Calculations on the reaction O-H* + HfCl4 → O-HfCl3* + HCl at a full inhibitor layer of phenylphosphonic acid (bound by PhPO3H2 + OH* → PC6H5O3* + H* + H2O; 3.3 per nm²) on a-HfO2 with a surface OH coverage of 6.7 per nm² (supercell area of 1.19 nm²) with r2SCAN+rVV10 (remark: not checked against measurements; one patch of a glass that a learned potential made) yield a final-state energy with products adsorbed, relative to reactants at infinite separation of -0.62 eV and a net reaction energy with reactants and products at infinite separation of -0.84 eV.
Calculations on the reaction C2F3O2* + H2 → CF3COOH + H* at a full inhibitor layer of CF3COOH (bound by CF3COOH → C2O2F3* + ½ H2; 5.6 per nm²) on clean TiN(100) (1.78 nm² surface unit cell, gas-phase pressure of 10 Pa) with transition-state theory on optB88-vdW//r2SCAN+rVV10 (remark: r2SCAN+rVV10 missed its lab check on layers' densities and losses) yield an Arrhenius activation energy of the gaseous product's desorption step, 250 °C of 1.24 eV and a log10 of the rate coefficient for desorption of the gaseous product in s⁻¹ at 250 °C of 6.7.
With transition-state theory on rev-vdW-DF2//r2SCAN+rVV10, we obtain for the reaction O-H* + Co(iPr-amd)2 → O-Co(iPr-amd)* + HiPr-amd (Co(iPr-amd)2 = bis(N,N'-diisopropylacetamidinato)cobalt) on SiOCH, modeled as methylated amorphous SiO2 with 2.8 Si-CH3 and 1.4 OH per nm² (1.45 nm² surface unit cell, gas-phase pressure of 10 Pa) (remark: this method missed its lab check on sticking probabilities; one patch of a glass that a learned potential made; the slab may have a lower form) an activation energy for reaction out of the adsorbed state from the Arrhenius equation at 250 °C of 0.26 eV, a lg(k/s⁻¹) for the reaction starting from the adsorbed state, 250 °C of 9.2, a base-10 logarithm of the reverse rate coefficient in s⁻¹ at 250 °C of 7.4 and a log10 of the reaction probability per impingement at T = 250 °C of -1.9.
With r2SCAN+rVV10, we obtain for the reaction C4H9S* → C4H8 + S* + H* at a full inhibitor layer of butanethiol (bound by BuSH → C4H9S* + ½ H2; 5.3 per nm²) on W(110), with half a layer of O in threefold hollows (2×1) (1.70 nm² cell) a H–O separation at the saddle point for the bond that forms of 1.33 Å, a S–C separation at the saddle point for the bond that breaks of 2.58 Å, a C–H separation at the saddle point for the bond that breaks of 1.29 Å and a lower bound on the imaginary frequency of the transition state of 1274 1/cm.